First-principles data

PdCuSn4 (P4/mmm) by r2SCAN → formation enthalpy -0.13 eV per atom
SnHfWS6 (P3m1) by r2SCAN+rVV10 → formation enthalpy -0.97 eV per atom
titanium(II) selenide (TiSe) (Pnma, No. 62) by PET-OMat-S (machine-learned potential) → formation enthalpy -1.11 eV per atom; vs measured: TiSe (phase not stated): formation enthalpy -222 kJ/mol (298.15 K, provisional value, uncertainty 42 kJ/mol, phase homogeneity range uncertain, calorimetry)
Ga4N2PAs (P3m1, No. 156), P3m1 order with 20% unlike pairs by PBEsol → formation enthalpy -0.20 eV per atom
Sr4Au3Sn (Pmm2) by r2SCAN → formation enthalpy -0.77 eV per atom
A15 Ti3Ir (Pm-3n) by r2SCAN+D3(BJ)-ATM → formation enthalpy -0.62 eV per atom
titanium tantalum silicide TiTaSi (I4/mmm, No. 139) by r2SCAN → formation enthalpy -0.56 eV per atom
iron monosulfide (FeS) (P63/mmc, No. 194) by PBEsol → formation enthalpy -0.42 eV per atom; vs measured: FeS (pyrrhotite-α): formation enthalpy -100 kJ/mol (298 K)
TiHf2S3Se3 (R3, No. 146) by rev-vdW-DF2 → formation enthalpy -1.45 eV per atom
AgBiTe2 (P4/mmm) by r2SCAN → formation enthalpy -0.07 eV per atom
Ga4N2PSb (Amm2, No. 38) by PET-MAD-S 1.6 (machine-learned potential) → formation enthalpy -0.09 eV per atom
Fe4As3PSe4 (P-1, No. 2), P-1 order with 50% unlike pairs by SCAN+rVV10 (remark: doubtful: it includes the strain energy of another functional's geometry) → formation enthalpy -0.29 eV per atom
Sn3Ti2Se7Te3 (P3m1, No. 156) by rev-vdW-DF2 → formation enthalpy -0.52 eV per atom
AuS (C2/m) by PBEsol+D3(BJ) (remark: doubtful: it relaxed to a cell whose proportions differ from the given one's by over 8%) → formation enthalpy -0.09 eV per atom
GdLiS2 (R-3m) by MS1 (remark: doubtful: it includes the strain energy of another functional's geometry) → formation enthalpy -1.93 eV per atom
HgPbS (P3m1) by rev-vdW-DF2 → formation enthalpy -0.31 eV per atom
TiCo2Si6 (P-3m1) by OFR2 → formation enthalpy -0.41 eV per atom
ScPt2Ga intermetallic (Cmcm, No. 63) by r2SCAN (remark: doubtful: it includes the strain energy of another functional's geometry) → formation enthalpy -1.11 eV per atom
titanium tungsten nitride Ti3WN6 (Cmc21, No. 36) by PBEsol → formation enthalpy -1.09 eV per atom
strontium calcium chromium oxide SrCaCr2O8 (I-4m2, No. 119) by HSE06 → formation enthalpy -2.20 eV per atom
WNi3AlGa intermetallic (P4mm, No. 99) by RPA@r2SCAN (remark: doubtful: it includes the strain energy of another functional's geometry) → formation enthalpy -0.28 eV per atom
zinc scandium tin oxide ZnSc2SnO6 (R3, No. 146) by SevenNet-l3i5 (machine-learned potential) → formation enthalpy -2.50 eV per atom
Ni2CuSn intermetallic (Fm-3m, No. 225) by PET-OMat-S (machine-learned potential) → formation enthalpy -0.14 eV per atom
Ti5NbCo6 (Immm) by SevenNet-l3i5 (machine-learned potential) (remark: doubtful: it relaxed to a cell whose proportions differ from the given one's by over 8%) → formation enthalpy -0.38 eV per atom